Calculated properties

With MGGAC, we obtain for Fe2RuAl3 (space group P4/mmm) a density of states within about 0.2 eV of the Fermi level of 0.614 states/eV per atom, a spin polarisation near the Fermi level of -43.34 % and a largest spin moment on one atom of 1.997 μB.
Calculations on SrMgCu2Si2 (space group P-3m1) (on the lattice of SrMgPt2Si2) with r²SCAN+SOC yield a density of states within about 0.2 eV of the Fermi level of 0.408 states/eV per atom.
With HSE12s, we obtain for ordered Hg0.5Zn0.5SnBi2 (space group I-4, no. 82) a density of states within about 0.2 eV of the Fermi level of 0.041 states/eV per atom.
With r²SCAN+SOC, we obtain for W2Ru3Ag3 (space group Amm2, no. 38) (fixed W2Ru3Ir3 cell) a density of states within about 0.2 eV of the Fermi level of 0.587 states/eV per atom.